DFT results

HSE predicts that an arsenic-vacancy complex (V_C–As_C) in cubic diamond (carbon) (charge +1, spin 1, about D3d symmetry, nucleus: C with 4 C at 1.53 to 1.55 Å, 2.44 Å from the atom with the most spin, mean of 12 alike) has a ¹³C Fermi contact term a of 3.54 MHz, a dipolar ¹³C hyperfine coupling constant T (A∥ = a_iso + 2T) of 1.42 MHz, a Voronoi spin population of the atom of 0.019 electrons, a l = 0 projected spin population in the atom's PAW sphere of 0.001 electrons and a p contribution to the site's PAW-sphere spin magnetisation of 0.014 electrons.

PBEsol on HSE06 geometries gives P on Si's site next to interstitial N in 4H-SiC (P63mc) (4H polytype, charge +1, spin 1/2, on the quasi-cubic site of Si, about C1 symmetry, nucleus: C with 4 Si at 1.86 to 1.88 Å, 2.83 Å from the atom with the most spin, mean of 2 alike) a ¹³C Fermi contact term a of 12.1 MHz, a dipolar ¹³C hyperfine coupling constant T (A∥ = a_iso + 2T) of 2.76 MHz and a Voronoi spin population of the atom of 0.026 electrons.